[r2SCAN on HSE06 geometries] GaAs (gallium(III) arsenide), arsenic–gallium divacancy, charge +1, spin 1/2, about Cs symmetry, nucleus: As with 3 Ga at 2.41 to 2.44 Å, 3.63 Å from the atom with the most spin, mean of 2 alike (remark: sensitive to the k-mesh): ⁷⁵As nuclear quadrupole coupling constant = -50.1 MHz, local spin population from Voronoi analysis = 0.055 electrons